r²SCAN predicts that Sr7SnN6 [Pbcn] has an enthalpy of formation of -0.69 eV atom⁻¹. r2SCAN+rVV10 predicts that hexagonal AsTeY2 [#194] has an enthalpy of formation of -1.79 eV atom⁻¹. r²SCAN gives rhombohedral Al3Ge3La [#148] an enthalpy of formation of -0.38 eV atom⁻¹. r2SCAN+U gives monoclinic KO12P4V [#12] an enthalpy of formation of -2.50 eV atom⁻¹. r²SCAN predicts that rhombohedral CRhV2 [#166] has an enthalpy of formation of -0.54 eV atom⁻¹. r²SCAN gives monoclinic B2Er2Na2O7 [#14] an enthalpy of formation of -3.06 eV atom⁻¹. r²SCAN predicts that monoclinic O6PSc [#14] has an enthalpy of formation of -2.26 eV atom⁻¹. r2SCAN+rVV10 gives RbCuHgCl4 [P21/m] an enthalpy of formation of -1.21 eV atom⁻¹. r²SCAN predicts that MnCu4Au [Pmmm] has an enthalpy of formation of -0.02 eV atom⁻¹. r²SCAN gives orthorhombic CrNiRhRu [#47] an enthalpy of formation of 0.01 eV atom⁻¹. r2SCAN+rVV10 gives tetragonal LiAlBr4 (lithium aluminum bromide) [#82] an enthalpy of formation of -1.43 eV atom⁻¹. r²SCAN predicts that monoclinic O5SbTa [#11] has an enthalpy of formation of -2.12 eV atom⁻¹. r2SCAN+rVV10 gives trigonal Cl9Cs3Ge2Sn [#164] an enthalpy of formation of -1.62 eV atom⁻¹. r²SCAN gives tetragonal O4SbY [#88] an enthalpy of formation of -2.57 eV atom⁻¹. r2SCAN+rVV10 gives rhombohedral AgBaBrSe [#166] an enthalpy of formation of -1.53 eV atom⁻¹. r2SCAN+rVV10 predicts that monoclinic Ba4I3Ni [#13] has an enthalpy of formation of -1.16 eV atom⁻¹.